Computed values

crystal & space group & case & observed & theory & result \\
\hline
ZnIn2Se4 & Pmm2 & - & ZnIn2Se4 (defect chalcopyrite, I-4): density 5.44 g/cm³ & DFT-r2SCAN & density 5.18 g/cc; decomposition energy ΔE$_{d}$ (compound minus competing phases) 42 meV/atom; cohesion energy 3.05 eV per atom \\
Li3BiS4 & P63/mmc & - & - & r2SCAN+rVV10 & theoretical lowest direct bandgap 1.41 eV \\
lanthanum titanium germanide LaTiGe & I4/mmm & (001) surface plane & - & r2SCAN+rVV10 & work function φ 2.31 eV \\
ordered BSe$_{0.5}$S$_{0.5}$ & R3m & - & - & rev-vdW-DF2 & theoretical lowest direct bandgap 3.03 eV \\
ordered Ga$_{0.8}$Al$_{0.2}$As & Cmc2$_{1}$ & - & - & r2SCAN+rVV10 & ΔE$_{f}$ -0.47 eV per atom \\
Mg impurity in Al$_{25}$Ga$_{6}$In$_{5}$N$_{36}$ & - & - & - & HSE06 with charge correction, and PBE+U band edges corrected to HSE06 & E$_{t}$ − E$_{v}$ 0.4679 eV; photoluminescence energy 2.86 eV \\
LiBeAs & P4/nmm & (001) surface & - & r2SCAN+rVV10 & surface energy γ 0.49 J/m2 \\
B in Si(001) under +3% strain exposed to As at Δμ_As = −0.06 eV & - & - & - & DFT-r2SCAN & surface free energy 0.589 J/m2; Δμ at which the surface clears -0.896 eV; average surface stress 2.00 N/m; chemical-potential margin to the nearest phase boundary 0.77 eV; segregation energy E$_{seg}$ 0.0942 eV \\